Calculated properties

compound & symmetry & case & theory & remark & formation energy [eV] \\
\hline
Rb3PtH5 & P4/mbm & neutral Rb interstitial, 36-atom cell, from the pure elements & HSE06 & doubtful: it includes the strain energy of another functional's geometry & 2.1 \\
monoclinic Ga$_5$InP$_2$As$_4$ & Cm, No. 8 & neutral gallium vacancy (site 4 of 5), 36-atom cell, from the pure elements & optB88-vdW & doubtful & 3.0 \\
InGa4NAs4 & R3m & neutral N vacancy, 40-atom cell, from the pure elements & SCAN+rVV10 & doubtful: it includes the strain energy of another functional's geometry & 1.2 \\
tetragonal Ag$_2$PdSc$_3$ & P4/mmm, No. 123 & neutral scandium vacancy (14-fold site), 24-atom cell, from the pure elements & BEEF-vdW & doubtful: it includes the strain energy of another functional's geometry & 1.6 \\